Calculated properties

## NaCaBr2Cl (Cmcm)
r2SCAN+rVV10 results
hole mass (along c): 1.2 m_e
hole mass (along b): 2.8 m_e
hole mass (along a): 3.8 m_e

## Ca2NbMoO6 (P21/c)
r2SCAN+U results
hole mass (along b): 2.0 m_e
hole mass (at 2° from a): 3.4 m_e
hole mass (at 2° from the normal to the ab plane): 30 m_e